Cu$_2$CdSn$_3$S$_8$ (No. 166), 119Sn Mössbauer spectrum by r²SCAN => Sn Mössbauer isomer shift with respect to CaSnO$_3$ or SnO$_2$ 1.26 mm/s, electric quadrupole splitting at the tin nucleus -0.14 mm/s, principal EFG component V$_{zz}$ at the Sn site 1.52 ×10²¹ V/m², Sn-site field-gradient asymmetry parameter 0.83
Tl2PuSnSe4 (P2/m), 119Sn Mössbauer spectrum by r2SCAN+rVV10 => Sn Mössbauer isomer shift with respect to CaSnO$_3$ or SnO$_2$ 3.41 mm/s, electric quadrupole splitting at the tin nucleus -0.15 mm/s, principal EFG component V$_{zz}$ at the Sn site 1.74 ×10²¹ V/m², Sn-site field-gradient asymmetry parameter 0.28